Simulation summary

[r2SCAN+rVV10//rev-vdW-DF2] the reaction Ir(acac)3* + H* → Ir(acac)2* + Hacac* on Ir(211), Hacac: acetylacetone (enol), acac: acetylacetonate (remark: the same calculation in rev-vdW-DF2 missed its lab check; the path may rise further; only an estimate, as no saddle converged): energy barrier measured from the isolated adsorbed reactants = 2.26 eV
[optB88-vdW//rev-vdW-DF2] adsorbed H2 + adsorbed Cl → adsorbed HCl + adsorbed H over Rh(111) (remark: the same calculation in rev-vdW-DF2 missed its lab check; only an estimate, as no saddle converged): energy barrier measured from the isolated adsorbed reactants = 1.42 eV
[rev-vdW-DF2] H2* + F* → HF* + H* on an Si-terminated Mo3Si(110) slab (remark: this method missed its lab check; the top lies below the separated reactants or products): energy barrier measured from the isolated adsorbed reactants = 1.18 eV
[optB88-vdW//rev-vdW-DF2] the reaction Mo((CH3)3CN)2Cl2* + Al(CH3)2* → Mo((CH3)3CN)2Cl* + Al(CH3)2Cl* on Mo(110) (remark: the same calculation in rev-vdW-DF2 missed its lab check; a lower path, on which other bonds change too, may exist; the barrier may be far too high, as the path may not begin at the reactant's lowest pose; further bonds break past the saddle): energy barrier measured from the isolated adsorbed reactants = 0.65 eV
[rev-vdW-DF2] surface step CH3C(C)CHC(CH2)CH3* + O* → CH3C(C)CHC(CH)CH3* + OH* on the (0001) face of ruthenium (remark: this method missed its lab check): energy barrier measured from the isolated adsorbed reactants = 1.49 eV
[rev-vdW-DF2] the reaction MoO2Br2* + H* → MoO2Br* + HBr* on Si-terminated hexagonal MoSi2(10-11) (remark: this method missed its lab check): energy barrier measured from the isolated adsorbed reactants = 1.47 eV
[RPBE//rev-vdW-DF2] cyclo[CH2CH2CHCHCH2CHCHCH]_ad + O_ad → cyclo[CH2CHCHCH2CHCHCHCH]_ad + OH_ad on the (111) surface of Cu: energy barrier measured from the isolated adsorbed reactants = 0.81 eV
[optB88-vdW//rev-vdW-DF2] reaction Co(acac)* + H* → Co* + Hacac* on Co/Si-terminated CoSi(100), Hacac: acetylacetone (enol), acac: acetylacetonate (remark: the same calculation in rev-vdW-DF2 missed its lab check; the saddle is only one stage's, and another may be higher; DFT didn't follow the whole path): energy barrier measured from the isolated adsorbed reactants = 1.81 eV
[optB88-vdW//rev-vdW-DF2] the reaction TiBr4* + H* → TiBr3* + HBr* on N/Ti-terminated TiN(100) (remark: the same calculation in rev-vdW-DF2 missed its lab check; freeing the products takes more than this barrier; only an estimate, as no saddle converged; a reactant or product has no intact minimum): energy barrier measured from the isolated adsorbed reactants = 2.00 eV
[r2SCAN+rVV10//rev-vdW-DF2] RhCl(PF3)2* + SiH3* → Rh(PF3)2* + SiH3Cl* on Si-terminated RhSi(011) (MnP-type, b < a < c) (remark: the same calculation in rev-vdW-DF2 missed its lab check): energy barrier measured from the isolated adsorbed reactants = 1.06 eV
[RPBE//rev-vdW-DF2] surface reaction TiBr4(ads) + SiH3(ads) → TiBr3(ads) + SiH3Br(ads) on Si-terminated C54 TiSi2(111): energy barrier measured from the isolated adsorbed reactants = 0.58 eV
[optB88-vdW//rev-vdW-DF2] the reaction N(CH3)2* + HI* → HN(CH3)2* + I* on W(110) (remark: the same calculation in rev-vdW-DF2 missed its lab check): energy barrier measured from the isolated adsorbed reactants = 0.40 eV
[optB88-vdW//rev-vdW-DF2] reaction H2* + I* → HI* + H* on Al-terminated γ-TiAl(110) (remark: the same calculation in rev-vdW-DF2 missed its lab check; probably too high; only an estimate, as no saddle converged): energy barrier measured from the isolated adsorbed reactants = 1.56 eV
[rev-vdW-DF2] amidinate-to-amidine conversion on Co(0001) (iPr-amd* + NH3* → HiPr-amd* + NH2*), HiPr-amd: N,N'-diisopropylacetamidine, iPr-amd: N,N'-diisopropylacetamidinate (remark: this method missed its lab check): energy barrier measured from the isolated adsorbed reactants = 1.03 eV
[optB88-vdW//rev-vdW-DF2] surface reaction TiCpCl3(ads) + AlI2(ads) → TiCpCl2(ads) + AlClI2(ads) on Al-terminated Al3Ti(110) (remark: the same calculation in rev-vdW-DF2 missed its lab check; the program warned about an electronic state; the path may rise further; only an estimate, as no saddle converged): energy barrier measured from the isolated adsorbed reactants = 0.11 eV
[RPBE//rev-vdW-DF2] Al(C2H5)2* + ScCl3* → Al(C2H5)2Cl* + ScCl2* on Al3Sc(111) (Al/Sc termination) (remark: a lower path, on which other bonds change too, may exist; only an estimate, as no saddle converged): energy barrier measured from the isolated adsorbed reactants = 1.14 eV